Calculated properties

r²SCAN+rVV10 on r²SCAN geometries gives decohesion at a (111) layer of germanium atoms substituting for copper in Cu (Fm-3m, No. 225) (4.52 Ge per nm² or 1 per 4 primitive cells of the plane, neutral cell, cut between atomic planes 2.06 Å apart) (remark: the same calculation in r2SCAN missed its lab check) a segregation energy per Ge atom from the bulk to the relaxed fracture surface (negative for an embrittler) of -0.87 eV and a relative change in relaxed W_sep vs. the pure crystal of -17.0 %.